Crystal & Symmetry & System & Method & Remark & ¹¹B Fermi contact term A$_{iso}$ [MHz] & ¹¹B anisotropic hyperfine constant b (A∥ = a + 2b) [MHz] \\
\hline
hexagonal boron nitride & - & Be$_\text{B}$-Be$_\text{B}$ pair, at the measured lattice, charge 0, spin 1, about C1 symmetry, nucleus: B with 3 N at 1.40 to 1.47 Å, 3.13 Å from the atom with the most spin & HSE06 & in a test radical the isotropic part was over 25% off the all-electron value & -11.6 & -1.79 \\
4H-silicon carbide & P6$_3$mc, no. 186 & Be$_\text{Si}$-B$_\text{C}$ pair, 4H polytype, charge 0, spin 1/2, on the hexagonal site of Si and the quasi-cubic site of C, about Cs symmetry, nucleus: B with 3 Si at 1.93 to 1.96 Å, part of the defect and with the most spin & r2SCAN on HSE06 geometries & this charge is never the stable one; probably depends on the cell's size; in a test radical the isotropic part was over 25% off the all-electron value & 9.12 & 10.1 \\